r2SCAN+D4 gives Pt3Te (space group I4/mmm, No. 139) a net spin moment of 0.00 μB per atom.

r2SCAN+rVV10 predicts that SrY2HfSe6 (space group C2/m, No. 12) has a net spin moment of 0.00 μB per atom.

DFT (r2SCAN) predicts that Be2AlCN (space group P63/mmc) has a ρ_calc of 2.91 g/cc, an E_hull (compound itself excluded from the hull) of 114 meV/atom and an E_coh of 5.43 eV atom⁻¹.

DFT (r2SCAN) gives TlCrGeSeS3 (space group P21/m) a ΔE for the lowest-energy site swap of two unlike atoms of 1.10 eV.

Experiment gives PbO (β (yellow)) a formation enthalpy of -51.94 kcal/mol (298 K). DFT (r2SCAN) predicts that plumbous oxide (space group Aem2, No. 39) has a heat of formation of -1.23 eV atom⁻¹.

DFT (r2SCAN) predicts that the (001) surface of TiAl2Si (space group P42/mmc) has a specific surface energy of 1.70 J m-2.

DFT (r2SCAN) gives KZr2O2N (space group P-6m2, No. 187) an average volume per atom of 13.4 Å3/atom.

DFT (r2SCAN) predicts that FeIr3 (space group Pm-3m, No. 221) has an average volume per atom of 13.8 Å3/atom.